Calculated properties

Be on Ga's site in ZnInGaO4 (space group R3m) (ordered model, charge -1, no free-carrier scattering, 1e20 defects/cm³, averaged over directions) was studied in r²SCAN + T-matrix and Boltzmann transport (remark: this method missed its lab check on dopants that give free carriers; the defect's scattering is probably a little low; the real, disordered material conducts heat much less well), where its lattice thermal conductivity κL at 200 K equals 34.3 W m⁻¹ K⁻¹, its lattice thermal conductivity κL at 400 K equals 15.3 W m⁻¹ K⁻¹ and its lattice thermal conductivity κL at 600 K equals 9.98 W m⁻¹ K⁻¹.